Computed values

A15 V3Ge in Pm-3n / HSEsol / formation energy -0.5 eV per atom [experiment: formation enthalpy = -0.3659 eV/atom (cubic, 298 K)]
BaCu2GeS4 in P3_121 / RPBE / formation energy -0.8 eV per atom